When B trapped at a vacancy of Nb in NbAl3 [I4/mmm] (B next to 4 Al and 1 Nb) is calculated with PBEsol on rescaled r²SCAN geometries (remark: not checked against measurements; a site further from the vacancy may bind it more), the binding energy Eb between the vacancy and the B interstitial (zero-point vibrations omitted, positive if binding is favourable) is -0.26 eV and the vacancy trap binding energy for the boron interstitial (attraction positive, r2SCAN ZPVE included) is -0.22 eV.